Calculated properties

Q: What does DFT-r2SCAN give for a (213)-oriented surface of scheelite-type praseodymium(III) arsenate?
A: The surface energy per unit area is 1.15 J/m².

Q: What does DFT-r2SCAN give for the (111) surface of Zr5N2 (C2/c)?
A: The surface energy per unit area is 2.07 J/m².

Q: What does DFT-r2SCAN give for a (001)-oriented surface of CaHg₅In₂ (I4/mmm, no. 139)?
A: The surface energy per unit area is 0.45 J/m².

Task: estimate the DFT-r2SCAN result for the (100) surface of InAsSe (Pbam).
Answer: surface energy per unit area 0.06 J/m²

Task: estimate the r2SCAN+rVV10 result for the (111) surface of Rb2HgAsBr6 (Fm-3m).
Answer: surface energy per unit area 0.08 J/m²

Q: What does DFT-r2SCAN give for the (010) surface of Ta3Nb7 (C2/m)?
A: The surface energy per unit area is 2.32 J/m².

Q: What does DFT-r2SCAN give for the (10-11) surface of NaTi8O13 (R-3)?
A: The surface energy per unit area is 0.97 J/m².

Task: estimate the r2SCAN+U result for a (111)-oriented surface of KNiSbO₄ (Cm, no. 8).
Answer: surface energy per unit area 0.80 J/m²

Q: What does DFT-r2SCAN give for a (110)-oriented surface of Sr₂OsTaO₆ (C2/m, no. 12)?
A: The surface energy per unit area is 1.33 J/m².

Task: estimate the DFT-r2SCAN result for a (331)-oriented surface of G-phase Ti₆Ni₇Al₁₆ (no spin).
Answer: surface energy per unit area 2.00 J/m²

Task: estimate the DFT-PBEsol result for a (301)-oriented surface of Sc₂AgSi₂ (P4/mbm, no. 127).
Answer: surface energy per unit area 1.58 J/m²

Q: What does DFT-r2SCAN give for a (01-18)-oriented surface of Sc₃ZrO (R3m, no. 160)?
A: The surface energy per unit area is 1.53 J/m².